{"formula": "InGa2BP4", "sg": "No. 6", "xc": "HSE", "ΔE_mix vs. Pmm2 Ga3BP4 and Pmm2 In3BP4 [meV atom⁻¹]": 24.79}